When Re<sub>2</sub>C (P6<sub>3</sub>/mmc) is calculated with r2SCAN+rVV10, the formation energy is 0.13 eV per atom. We ran r2SCAN+U on Ag<sub>4</sub>NiMnAl<sub>2</sub>O<sub>8</sub> (P2/m) (temperature: 300) (remark: without scattering by spins) and found that its phonon thermal conductivity κ<sub>ph</sub> in the direction where it is highest, from the Boltzmann equation with r2SCAN+U at 300 K is 29.69 W/mK, its average κ<sub>L</sub> at 300 K without isotope scattering (r2SCAN+U, phonon BTE) is 26.43 W/mK, its lattice thermal conductivity along the a axis at 300 K from the Boltzmann transport equation with r2SCAN+U is 22.72 W/mK, its r2SCAN+U phonon thermal conductivity in the b direction at 300 K from the Boltzmann transport equation is 29.69 W/mK and its c-axis lattice thermal conductivity at 300 K from the Boltzmann transport equation with r2SCAN+U is 26.44 W/mK. We ran DFT-r2SCAN on Ni<sub>3</sub>Pd<sub>5</sub> (P4/mmm) and found that its plasma frequency anisotropy ω<sub>p</sub>,mid/ω<sub>p</sub>,max along the principal axes is 1, its planar-surface α<sub>s</sub> is 27 %, its visible light transmission (VLT) at 200 nm film thickness is 0.00 %, its plasmonic quality factor −ε<sub>1</sub>/ε<sub>2</sub> at 555 nm is 0.79, its power reflection coefficient at 555 nm is 69 % and its ΔR between polarizations at 555 nm is 3 points. When Mg2SiO4 (P-3m1) is calculated with DFT-HSE06, the calculated smallest direct band-gap energy E<sub>g</sub>,dir is 6.67 eV. Experimentally, Mg2SiO4 (forsterite, Pnma) has a band gap of 8.4 eV (single crystal).